Computed values

Q: What does r2SCAN+rVV10 give for CdBrF (space group P21/m)?
A: The mean atomic volume is 22.5 Å3/atom.

Task: estimate the r2SCAN+rVV10 result for In2ZrSe3 (space group No. 11).
Answer: ΔE_f -0.96 eV/atom

Q: What does r2SCAN give for Sr4Au3Bi (space group I4/mmm)?
A: The mean Bader charge on strontium atoms is 1.37 e, the mean Bader charge on gold atoms is -1.32 e and the mean Bader charge on bismuth atoms is -1.55 e.

Task: estimate the r2SCAN result for Ti6CoRh (space group No. 139).
Answer: mean atomic volume 15.5 Å3/atom

Task: estimate the r2SCAN+rVV10 result for beta-NH4CH2O2N (remark: elastically unstable).
Answer: elastic stiffness constant C11 57.7 GPa, elastic stiffness constant C12 21.3 GPa, elastic stiffness constant C13 18.2 GPa, elastic stiffness constant C22 66.3 GPa, elastic stiffness constant C23 15.0 GPa and elastic stiffness constant C33 28.8 GPa

Task: estimate the r2SCAN result for BaMgZn4Al2 (space group No. 166).
Answer: 400–700 nm absorption cross section per volume of a sphere in water in the small-particle limit 9.2 μm²/μm³ and 700–1350 nm absorption cross section per volume of a sphere in water in the small-particle limit 4.0 μm²/μm³

Q: What does r2SCAN give for RbBa2Os3O12 (space group No. 166)?
A: The distance between the nearest osmium and oxygen atoms is 1.78 angstrom, the distance between the nearest barium and oxygen atoms is 2.68 angstrom and the distance between the nearest rubidium and oxygen atoms is 2.83 angstrom.

Q: What does r2SCAN + spin-orbit coupling give for Rb4La3BiS8 (space group No. 166)?
A: The band gap E_g including spin-orbit coupling (r2SCAN) is 2.50 eV.

Task: estimate the r2SCAN result for Sc2W3Ge4 (space group No. 14).
Answer: ΔE_f -0.35 eV/atom

Q: What does r2SCAN+rVV10 shifted to the HSE06 gap give for TlAuSe (space group No. 51)?
A: The refractive index in the long-wavelength limit is 3.53, the electronic dielectric constant is 12.4, the refractive index at a wavelength of 589 nm is 4.26, the static electronic birefringence is 0.141, the double refraction for 589 nm light is 0.521 and the photon energy at which the direct absorption coefficient reaches 1 μm⁻¹ is 1.15 eV.

Task: estimate the r2SCAN+rVV10 result for Al2Si2O5(OH)4 (space group P1).
Answer: O 2p electron count per atom (filled states) 5.1 and occupied O 2p band center relative to the valence band maximum -2.94 eV

Q: What does r2SCAN give for La5Si2Bi (space group No. 140)?
A: The mean atomic volume is 30.9 Å3/atom.